Simulation summary

Q: What does LAK with a full core hole on r2SCAN geometries give for an O atom (of a hydroxyl; neighbours Ga at 1.90 Å (which has 4 O), In at 2.29 Å (5 O); H at 0.985 Å; 0.98 Å from the defect) at interstitial H (charge +1; as a hydroxyl; nearest metals Ga at 2.4 Å, Zn at 2.5 Å, In at 2.7 Å, Ga at 2.8 Å and In at 3.1 Å) in amorphous-phase InGaZnO4 (broadened by 1 eV, energy scale aligned to the experimental peak of ZnO) (remark: such values missed their lab check; a learned potential made the glass)?
A: The rising-edge energy at 0.25 Mb in the O K-edge absorption spectrum is 533.38 eV, the normalized first moment of the O K-edge XAS spectrum over 528–548 eV is 539.32 eV, the location of the 1st of 2 maxima in the O K-edge absorption cross-section is 534.8 eV and the O K-edge XAS peak position (peak 2 of 2) is 538.5 eV.